Computed values

r²SCAN run on BaAl2SiO6 [#1] finished: total magnetic moment per atom = 0.00 μ_B/atom
r2SCAN+rVV10 run on K2MgB3P5 [#4] finished: shear elastic modulus = 33.1 GPa, Young's modulus = 82.8 GPa